## CsGaTe2 (P-1, #2)
WC results
remark: doubtful: it includes the strain energy of another functional's geometry
total-energy difference E − E_C2/c: 2.88 meV atom⁻¹